{"formula": "yttrium magnesium gold oxide YMgAuO₃", "sg": "P2₁/c, No. 14", "xc": "r2SCAN meta-GGA", "atomic volume [Å3/atom]": 14.4}